[r²SCAN] tetragonal BaVAg6 [P4/nmm]: largest atomic moment = 1.83 μB, magnetisation = 0.00 T, size of the spin polarisation at Fermi level = 0.00 %
[revTPSS] Fe3CoB2 [Cmmm]: largest atomic moment = 1.96 μB, magnetisation = 1.54 T, size of the spin polarisation at Fermi level = 14 %, lead of parallel spins over the best other order = 54 meV per magnetic atom
[r²SCAN] orthorhombic CoNiGe [Pnma]: largest atomic moment = 1.47 μB, magnetisation = 0.00 T, size of the spin polarisation at Fermi level = 0.00 %, lead of parallel spins over the best other order = -5 meV per magnetic atom
[r2SCAN+rVV10] AuVSe3 [Pm] (remark: the magnetic order is undecided): largest atomic moment = 1.09 μB, magnetisation = 0.10 T, lead of parallel spins over the best other order = 0.0 meV per magnetic atom
[r²SCAN] Mo3Fe2SiC [Fd-3m]: largest atomic moment = 2.58 μB, magnetisation = 0.00 T, size of the spin polarisation at Fermi level = 0.00 %, lead of parallel spins over the best other order = -34 meV per magnetic atom
[r2SCAN+rVV10] monoclinic V3PdSb3 [C2/c]: largest atomic moment = 2.06 μB, magnetisation = 0.09 T, size of the spin polarisation at Fermi level = 29 %
[GGA-PBEsol] tetragonal Ti4CrFeC4H2 [P4mm]: largest atomic moment = 1.02 μB, magnetisation = 0.06 T, size of the spin polarisation at Fermi level = 5 %, lead of parallel spins over the best other order = -5 meV per magnetic atom
[r2SCAN+U] Li2FeF4 [C2/m] (remark: the magnetic order is undecided): largest atomic moment = 3.42 μB, magnetisation = 0.62 T, lead of parallel spins over the best other order = 0.0 meV per magnetic atom